Simulation summary

* 1T-TiSe2 (space group P-3m1), +2% equibiaxial strain in (0001): LDA DOS within ~0.2 eV of E_F 0.322 states/eV per atom, ⟨v_F⟩ 3.801 10⁵ m/s, E_strain 7.186 meV atom⁻¹, average in-plane stress (σ_xx + σ_yy)/2 (tensile > 0) 2.896 GPa
* Co2Pd2SiGe (space group P3m1): PBEsol DOS within ~0.2 eV of E_F 0.660 states/eV per atom
* 1T-TaS2, uniaxially strained by +0.5% along [1-100]: PBE+D3(BJ) DOS within ~0.2 eV of E_F 0.473 states/eV per atom, ⟨v_F⟩ 5.526 10⁵ m/s, E_strain 0.272 meV atom⁻¹, uniaxial normal stress (compression negative) 0.845 GPa
* Ca3GaN3 (space group P4/mmm): RPBE DOS within ~0.2 eV of E_F 0.226 states/eV per atom
* HfZrW2Mo2 (space group Imm2): PBEsol DOS within ~0.2 eV of E_F 0.478 states/eV per atom
* LiPtF6 (space group R-3), +0.75% equibiaxial strain in (0001): rSCAN DOS within ~0.2 eV of E_F 0.938 states/eV per atom, E_strain -0.246 meV atom⁻¹, average in-plane stress (σ_xx + σ_yy)/2 (tensile > 0) 0.320 GPa
* Ga3N2As (space group P3m1), +0.5% equibiaxial strain in (0001): MS2 DOS within ~0.2 eV of E_F 0.097 states/eV per atom
* CdMnO2 (space group R-3m): LDA (remark: doubtful) DOS within ~0.2 eV of E_F 0.180 states/eV per atom, spin polarization near the Fermi level 83.15 %
* Mn4Ga3Al (space group Pmmm), on the lattice of Ti4Ga3Al: rev-vdW-DF2 DOS within ~0.2 eV of E_F 0.590 states/eV per atom, spin polarization near the Fermi level -38.39 %, largest on-site spin moment 2.761 μB
* Ru9Rh (space group P-6m2): AM05 DOS within ~0.2 eV of E_F 0.848 states/eV per atom
* TaWO4 (space group P-6m2): rev-vdW-DF2 DOS within ~0.2 eV of E_F 0.491 states/eV per atom
* antifluorite Be2Si: PBEsol DOS within ~0.2 eV of E_F 0.138 states/eV per atom
* Cd3B2Ge3C2 (space group P-6m2), under 3 GPa pressure: MS2 DOS within ~0.2 eV of E_F 0.292 states/eV per atom
* Co3Cu2 (space group P-3m1), uniaxial ε_[0001] = +3.6%, ε_⊥ = 0: PBEsol DOS within ~0.2 eV of E_F 0.714 states/eV per atom, spin polarization near the Fermi level -52.95 %, largest on-site spin moment 1.593 μB, uniaxial normal stress (compression negative) 11.34 GPa
* GaTe (space group P6_3/mmc), same cell size and shape as GaSe: PBE+D3(BJ) DOS within ~0.2 eV of E_F 0.045 states/eV per atom, Hill shear modulus 32.86 GPa, Hill Young's modulus E_H 85.34 GPa, elastic stiffness c11 122.5 GPa, elastic stiffness c12 51.53 GPa, elastic stiffness c13 40.17 GPa
* LaCoO3 (space group Imma): PBEsol DOS within ~0.2 eV of E_F 0.773 states/eV per atom, spin polarization near the Fermi level -70.97 %, largest on-site spin moment 1.207 μB
* MoRhNi2 (space group P3m1): PBE DOS within ~0.2 eV of E_F 1.326 states/eV per atom, ⟨v_F⟩ 2.573 10⁵ m/s
* delta-WN, same cell size and shape as WC: PBEsol DOS within ~0.2 eV of E_F 0.495 states/eV per atom, ⟨v_F⟩ 7.118 10⁵ m/s, direction-averaged Drude plasma frequency 8.123 eV, basal-plane Drude plasma energy ħω_p 7.776 eV, intraband plasma energy for polarisation parallel to the c axis 8.775 eV, direction-averaged ρλ 5.497 10⁻¹⁶ Ω m²
* fcc Ru: LDA DOS within ~0.2 eV of E_F 1.050 states/eV per atom, ⟨v_F⟩ 6.966 10⁵ m/s
* B2 PdCu (space group Pm-3m): PBE (remark: doubtful) DOS within ~0.2 eV of E_F 0.680 states/eV per atom
* Hf2NbMoN4 (space group P3m1), -1.6% equibiaxial strain in (0001): PBE DOS within ~0.2 eV of E_F 0.432 states/eV per atom, E_strain 8.794 meV atom⁻¹, average in-plane stress (σ_xx + σ_yy)/2 (tensile > 0) -8.411 GPa
* Ag3In4 (space group I4/mmm): WC DOS within ~0.2 eV of E_F 0.323 states/eV per atom
* MnP-type NiSi, -0.5% equibiaxial strain in (001): PBEsol DOS within ~0.2 eV of E_F 0.246 states/eV per atom, E_strain 0.667 meV atom⁻¹, average in-plane stress (σ_xx + σ_yy)/2 (tensile > 0) -1.717 GPa
* Hf4CN (space group I-4m2): r2SCAN DOS within ~0.2 eV of E_F 0.355 states/eV per atom